First-principles data

gas-phase reaction TaF4(OiPr) → TaHF4 + Me2CO | CCSD(T)//ωB97M-V (remark: not checked against measurements; the saddle lies below the separated products) | ΔH‡ (298 K), one step: 169.4 kJ/mol
gas-phase ligand exchange via proton transfer TaCl5 + (CH3)2NNH2 → Ta(CH3N(CH3)NH)Cl4 + HCl | PBE0-D3(BJ)//ωB97X-D3(BJ) (remark: the same calculation in ωB97M-V missed its lab check on activation energies) | ΔH‡ (298 K, singlet path, vs. separated reactants): -13.7 kJ/mol
gas-phase reaction HfCp(OiPr)3 → HfCpH(OiPr)2 + Me2CO | ωB97M-V//PBE0-D3(BJ) (remark: not checked against measurements; the saddle lies below the separated products) | ΔH‡ (298 K), one step: 189.8 kJ/mol | one-step free-energy barrier, ΔG‡, at T = 298 K and p = 1 bar: 189 kJ/mol | one-step free-energy barrier, ΔG‡, at T = 500 K and p = 1 bar: 188 kJ/mol | one-step free-energy barrier, ΔG‡, at T = 700 K and p = 1 bar: 187 kJ/mol
gas-phase reaction BMe2(OEt) → BMe2(OH) + C2H4 | r²SCAN-D4//PBE0-D3(BJ) (remark: not checked against measurements) | ΔH‡ (298 K), one step: 244.9 kJ/mol
gas-phase reaction AlH2(acac) → AlH(CH3C(O)CHC(CH2)O) + H2, acac: acetylacetonate | ωB97M-V//PBE0-D3(BJ) (remark: this method missed its lab check on main-group barriers) | enthalpy of activation at 298 K for a single step: 196.6 kJ/mol
gas-phase reaction PBr3 + NH3 → PBr2(NH2) + HBr | ωB97M-V//PBE0-D3(BJ) (remark: not checked against measurements; the barrier from the reactants' complex may be much higher) | ΔH‡ (298 K), one step, relative to separated reactants: 26.1 kJ/mol | one-step free-energy barrier at T = 298 K and p = 1 bar, measured from the isolated reactants: 69 kJ/mol | one-step free-energy barrier at T = 500 K and p = 1 bar, measured from the isolated reactants: 99 kJ/mol | one-step free-energy barrier at T = 700 K and p = 1 bar, measured from the isolated reactants: 129 kJ/mol
gas-phase reaction InMe2Et → InHMe2 + C2H4 | PBE0-D3(BJ) (remark: not checked against measurements) | ΔH‡ (298 K), one step: 146.9 kJ/mol | single-step entropy of activation, ΔS‡, at 298 K and 1 bar: -35 J/(mol K)
gas-phase reaction Zn(C2H5)I → ZnHI + C2H4 | ωB97M(2)//PBE0-D3(BJ) (remark: the same calculation in ωB97M-V missed its lab check on main-group barriers) | enthalpy of activation at 298 K for a single step: 208.3 kJ/mol
gas-phase reaction Si(CH3)2(N(CH3)2)2 + Si(OCH3)(OSiH3)3 → Si(CH3)2(OCH3)(N(CH3)2) + Si(OSiH3)3(N(CH3)2), second reactant: a molecular model of a methoxy group; surface modeled: silica | PW6B95-D3(BJ)//ωB97X-D3(BJ) (remark: not checked against measurements; part of the path wasn't followed, so the barrier may be higher) | ΔH‡ (298 K, singlet path, vs. separated reactants): 59.0 kJ/mol
gas-phase reaction SiMe3(NEt2) → SiHMe3 + EtN=CHMe | ωB97M-V//PBE0-D3(BJ) (remark: not checked against measurements) | ΔH‡ (298 K), one step: 333.9 kJ/mol | one-step free-energy barrier, ΔG‡, at T = 298 K and p = 1 bar: 337 kJ/mol | one-step free-energy barrier, ΔG‡, at T = 500 K and p = 1 bar: 339 kJ/mol | one-step free-energy barrier, ΔG‡, at T = 700 K and p = 1 bar: 341 kJ/mol
gas-phase insertion Pt(MeCp)(CH3)3 + SiCl2 → Pt(SiCl2CH3)(MeCp)(CH3)2 | PBE0-D3(BJ)//ωB97X-D3(BJ) (remark: the same calculation in ωB97M-V missed its lab check on activation energies) | ΔH‡ (298 K, singlet path, vs. separated reactants): 72.8 kJ/mol
gas-phase reaction CHF3 → CF2 + HF | rev-vdW-DF2//PBE0-D3(BJ) (remark: the same calculation in ωB97M-V missed its lab check on main-group barriers) | enthalpy of activation at 298 K for a single step: 257.1 kJ/mol